Computed values

Formula; Space group; Case; Functional; Remark; Result
AlW5Ta6; C2/m; neutral tantalum vacancy defect (next to 1 Al, 6 Ta and 7 W), periodic cell with 24 atoms; r²SCAN; -; electronic DOS in a window of about ±0.4 eV centered on the Fermi energy 0.744 states/eV per atom
Ir6Ti2B; P4/mmm; -; optB88-vdW; -; electronic DOS in a window of about ±0.4 eV centered on the Fermi energy 0.391 states/eV per atom
Ti2NbSe6; C2/m; -; HSE06; doubtful: it includes the strain energy of another functional's geometry; ΔHf -1.1 eV atom⁻¹
Mn3PdPt2Fe2; C2/m; -; PBEsol; -; volume 13 A^3/atom
MnCrSb2O8; Cmmm; (010) surface, 9.9 Å thin film; r2SCAN+rVV10; not the ground state; ionization potential (IP) 6.4 eV
AlIn2N3; P6_3mc; neutral antisite aluminum on the indium sublattice (site 1 of 2), periodic cell with 48 atoms; GW (G0W0 from r2SCAN); -; "calculated widest gap in the density of states around EF 1.302 eV; calculated energy separation between the highest filled and lowest empty states 1.302 eV"
Nb2Ru3Cu3; P-3m1; -; PET-OMat-S (machine-learned potential); -; ΔHf -0.1 eV atom⁻¹
Zr2N; I4_1/amd; (001) surface, 11.9 Å thin film; BEEF-vdW; doubtful: it includes the strain energy of another functional's geometry; surface energy σ 1.7 J m-2